[hybrid DFT (HSE06)] Cu2PtO4 [No. 12]: calculated band gap = 1.43 eV
[DFT (r2SCAN)] Li3Ca2USe6 [No. 12]: nearest neighbours (Li–Se) = 2.72 Å, nearest neighbours (U–Se) = 2.76 Å, nearest neighbours (Ca–Se) = 2.92 Å
[DFT (r2SCAN)] Sr2EuCu2GaO7 [Ima2]: volume = 13.1 Å³/atom
[hybrid DFT (HSE06)] SrO2 [I4/mmm]: calculated least direct gap = 4.68 eV, calculated band gap with spin-orbit coupling = 4.67 eV
[DFT (r2SCAN)] La3CuSi2 [No. 62]: nearest neighbours (Cu–Si) = 2.52 Å, nearest neighbours (La–Cu) = 3.05 Å, nearest neighbours (La–Si) = 3.11 Å
[DFT (r2SCAN)] Sc3Au2In3 [P-62m]: electrons per atom (filled shells, In 5p) = 2.4, band centre from the Fermi level (filled shells, In 5p) = -2.87 eV
[r2SCAN+U] MgMn2F6 [No. 148]: net moment = 1.11 μB/atom
[DFT (r2SCAN)] EuIrIn4 [No. 63]: sizes of spin moments (with spin-orbit coupling, Eu) = 6.78 μB
[DFT (r2SCAN)] V2CoGe [P21/m]: resistivity times mean free path along worst axis = 25.5 ×10⁻¹⁶ Ω m²
[DFT (r2SCAN)] Mg2NiSn2 [No. 12]: nearest neighbours (Ni–Sn) = 2.56 Å, nearest neighbours (Mg–Ni) = 2.78 Å
[DFT (r2SCAN)] In3CrS6 [R3]: energy of formation = -0.80 eV/atom
[r2SCAN+rVV10 shifted to the HSE06 gap] H5BNCl [No. 36]: refractive index at 589 nm (along a) = 1.61, refractive index at 589 nm (along b) = 1.60, refractive index at 589 nm (along c) = 1.65
[DFT (r2SCAN)] CrB-type calcium monosilicide: colour CIELAB (L*) = 69, colour CIELAB (a*) = -5, colour CIELAB (b*) = -3, colour CIELAB (C*) = 6
[DFT (r2SCAN)] TbNb6Sn6 [No. 191]: energy of formation = -0.36 eV/atom
[DFT (r2SCAN)] Ca6CuAg5 [No. 65]: unscreened plasma energy of free electrons = 6.25 eV, lowest plasmon = 10.25 eV, plasmonic quality −ε1/ε2 at 633 nm = 1.1, sunlight absorbed by an opaque piece = 29 %, daylight through a 10 nm film = 51 %, width of hyperbolic range = 0.00 eV
[DFT (r2SCAN)] CaNi4Sb12 [No. 204]: states at the Fermi level per eV per atom of its element (Ca 3d) = 0.32, states at the Fermi level per eV per atom of its element (Ni 3d) = 0.81, states at the Fermi level per eV per atom of its element (Sb 5s) = 0.11, states at the Fermi level per eV per atom of its element (Sb 5p) = 0.46
[DFT (r2SCAN)] ScZr2Se [No. 63]: mean Bader basin volume (Sc) = 13.3 Å³, mean Bader basin volume (Zr) = 23.2 Å³, mean Bader basin volume (Se) = 24.5 Å³
[DFT (r2SCAN)] V2NiAl [No. 123] (remark: elastically unstable): elastic constant (C11) = 164 GPa, elastic constant (C12) = 188 GPa, elastic constant (C13) = 101 GPa, elastic constant (C33) = 239 GPa, elastic constant (C44) = 110 GPa, elastic constant (C66) = 104 GPa
[r2SCAN+U] Ni2Co3Te3O16 [Cm]: sizes of spin moments (with spin-orbit coupling, Ni) = 1.67 μB, net spin moment (with spin-orbit coupling) = 5.00 μB per formula unit
[DFT (r2SCAN)] Li2Al2SeS3 [No. 5]: elastic constant (C46) = 4.6 GPa
[r2SCAN+U] Na2CaUF8 [I-4m2]: net moment = 0.17 μB/atom
[hybrid DFT (HSE06)] C14H14O2Se [P-1]: calculated band gap = 3.55 eV
[r2SCAN+rVV10] Cs3Tl2NpBr9 [No. 164]: volume = 43.0 Å³/atom
[DFT (r2SCAN)] Ba3SrRu2O9 [P-3m1]: mean Bader basin volume (Ba) = 22.9 Å³, mean Bader basin volume (Sr) = 14.6 Å³, mean Bader basin volume (Ru) = 9.8 Å³, mean Bader basin volume (O) = 13.1 Å³
[r2SCAN+rVV10] HgIn4Te2Se [No. 10]: volume = 27.6 Å³/atom
[DFT (r2SCAN)] SrZr2Pt2 [No. 139]: plasma frequency = 3.48 eV, rms Fermi velocity = 4.52 ×10⁵ m/s, resistivity times mean free path = 19.7 ×10⁻¹⁶ Ω m², lowest plasma frequency = 3.33 eV, highest plasma frequency = 3.55 eV, resistivity times mean free path along best axis = 19.3 ×10⁻¹⁶ Ω m²
[r2SCAN+rVV10] KPbPtBr6 [P1]: electron mass (at 8° from the normal to the ab plane) = 0.86 m_e, electron mass (at 3° from [1−10]) = 1.1 m_e, electron mass (at 9° from [110]) = 2.6 m_e
[r2SCAN+rVV10] Cs3AcU2S9 [No. 164]: energy of formation = -1.64 eV/atom
[r2SCAN+rVV10] YSc4Sb5 [No. 71]: nearest neighbours (Sc–Sb) = 2.92 Å, nearest neighbours (Y–Sb) = 2.97 Å
[DFT (r2SCAN)] Ba3Ca2Au2 [No. 12]: electrons per atom (filled shells, Ba 5p) = 6.0, band centre from the Fermi level (filled shells, Ba 5p) = -14.43 eV, electrons per atom (filled shells, Au 5d) = 9.8, band centre from the Fermi level (filled shells, Au 5d) = -4.71 eV
[DFT (r2SCAN)] Fe2Rh5Zn [No. 139]: states at the Fermi level = 0.69 per eV per atom
[r2SCAN+rVV10] CsCuTiSe3 [No. 11]: electrons per atom (filled shells, Cs 5p) = 6.0, band centre from the valence band top (filled shells, Cs 5p) = -9.21 eV, electrons per atom (filled shells, Cu 3d) = 9.7, band centre from the valence band top (filled shells, Cu 3d) = -2.67 eV, electrons per atom (filled shells, Ti 3d) = 2.6, band centre from the valence band top (filled shells, Ti 3d) = -2.95 eV